Calculated properties

DFT (LDA) gives the neutral silver vacancy (site 3 of 3) in Pd3Ag2Al [C2/m] (36-atom supercell, referenced to the pure elements) (remark: doubtful: it includes the strain energy of another functional's geometry) a ΔEf of 1.91 eV. v2-sregTM predicts that a substitutional niobium impurity at the molybdenum site in molybdenum oxytrichloride [P2_1/c] (1 in every 8 substituted) (remark: doubtful: the moment doesn't fit the electron count, so bands are partly filled on this k-mesh) has a cell spin magnetic moment of 7.138 μB and a maximum spin magnetic moment on a single atom of 0.816 μB. hybrid DFT (HSE06) predicts that Hf3Pt2NiAl3 [P-62m] has a density of states within about 0.2 eV of the Fermi energy of 0.189 states/eV per atom. hybrid DFT (HSE06) predicts that a (001) slab of bismuth indate [Pnma] (11.2 Å thick film) has a theoretical bandgap of 3.41 eV.